First-principles data

| crystal | symmetry | case | expt. | theory | remark | electron affinity (EA) [eV] |
|---|---|---|---|---|---|---|
| SnZrHfSe$_{6}$ | - | nanosheet | - | DFT-PBEsol | - | 5.67 |
| NbNO | I4$_{1}$md | (110) surface plane, thickness t = 8.4 Å | - | HSE06@PBE | - | 3.90 |
| ZrO$_{2}$ | - | slab model of the (001) surface, about 8 Å thick, with hafnium in place of the outermost zirconium | - | DFT (LDA) | - | 2.58 |
| InBP$_{2}$ | R3m | (11$\bar{2}$0) surface plane, thickness t = 3.7 Å | - | RPBE | - | 3.95 |
| ordered PbS$_{0.5}$Se$_{0.5}$ | R$\bar{3}$m | (11$\bar{2}$0) surface plane, thickness t = 4.2 Å | - | DFT-PBE | - | 2.97 |
| TiO2 | Pnma | (001) surface, 18.0 Å film | TiO2 (phase not stated): electron affinity = 4.2 eV (approximate, solar cell photoanode) | optB88-vdW | - | 3.94 |
| w-BN | P6$_{3}$mc | (11$\bar{2}$0) surface plane, thickness t = 7.7 Å | BN (cubic, F-43m): electron affinity = -0.3 eV | HSE06@PBE | - | 2.02 |
| HfNI | R-3m | sheet, 1 layer | - | DFT (LDA) | - | 4.33 |
| ordered SiAs$_{0.5}$P$_{0.5}$ | Cm | nanosheet, 1-layer | - | PBE+D3(BJ) | doubtful | 3.94 |
| ordered Si$_{0.5}$Ge$_{0.5}$ | R$\bar{3}$m | (11$\bar{2}$0) surface plane, H-terminated 7.9 Å slab | - | DFT (LDA) | - | 3.60 |
| HgCd$_{2}$SSe$_{2}$ | Imm2 | (100) surface plane, thickness t = 4.3 Å | - | PBE+D3 | - | 4.04 |
| BiNaS$_{2}$ | R$\bar{3}$m | (11$\bar{2}$0) surface plane, thickness t = 8.0 Å | - | WC | - | 2.98 |
| Al$_{2}$In$_{3}$P$_{2}$As$_{3}$ | Cm | (010) surface plane, thickness t = 6.2 Å | - | DFT-r2SCAN | - | 4.63 |
| ZnSrNF | P4/nmm | (100) surface plane, thickness t = 3.7 Å | - | DFT-PBE | - | 2.11 |
| Ge$_{2}$Si | C2/m | (100) surface plane, H-terminated 11.9 Å slab | - | HSE06@PBE | - | 3.12 |
| CdSiN$_{2}$ | R3m | (11$\bar{2}$0) surface plane, thickness t = 9.5 Å | - | WC | - | 4.75 |
| PbSO$_{3}$ | P2$_{1}$/m | (010) surface plane, thickness t = 5.3 Å | - | HSE06@PBE | - | 2.55 |
| ordered Ge$_{0.5}$Si$_{0.5}$O$_{2}$ | Cmmm | (010) surface plane, thickness t = 9.3 Å | - | DFT-PBE | - | 5.72 |
| chalcopyrite InAgSe$_{2}$ | I$\bar{4}$2d | (110) surface plane, thickness t = 8.6 Å | - | DFT-PBEsol | - | 4.56 |
| ordered Sc$_{0.5}$In$_{0.5}$N | - | slab model of the (11$\bar{2}$0) surface, approximately 7 Å thick | - | HSEsol | - | 2.99 |
| ScBiSb2Te6 | Cm | sheet, 3 layers | - | DFT (LDA) | doubtful | 5.71 |
| 4H-SnS$_{2}$ | P6$_{3}$mc | nanosheet, 3 ML | SnS2 (P-3m1): electron affinity = 4.16 eV (single crystal, 300 K, slight surface contamination, possible band bending, XPS and IPES) | PBE+D3(BJ) | doubtful | 5.33 |
| InBNP | R3m | (11-20) surface, 8.5 Å film | - | DFT-PBEsol | - | 4.55 |
| PbSn$_{3}$O$_{4}$ | - | neutral Sn vacancy (V$_{\mathrm{Sn}}$) (site 2 of 2) in a sheet, supercell of 32 atoms | - | DFT-PBEsol | doubtful | 4.30 |
| GaAl4P5 | I-4 | (100) surface, 17.4 Å film | - | HSE06@PBE | - | 4.45 |
| rock-salt MgS | Fm-3m | (001) surface, 13.1 Å film | - | r2SCAN+rVV10 | - | 2.46 |
| Al2NP | P3m1 | (11-20) surface, 5.2 Å film | - | DFT-HSE06 | - | 3.60 |
| ZrHfSr$_{2}$O$_{6}$ | I4/m | (100) surface plane, thickness t = 8.7 Å | - | DFT-r2SCAN | - | 1.97 |
| WMoS2Se2 | Pm | sheet, 1 layer | - | DFT (LDA) | doubtful | 4.53 |
| MnP$_{2}$SnSe$_{4}$S$_{2}$ | - | nanosheet | - | DFT-r2SCAN | - | 3.92 |
| InCuTe$_{2}$ | C2/m | (010) surface plane, thickness t = 4.1 Å | - | DFT-PBE | - | 3.73 |
| LiGaSe2 | - | (11-20) film, about 8 Å thick (on the ordered crystal's own axes) | - | r2SCAN+D4 | - | 4.32 |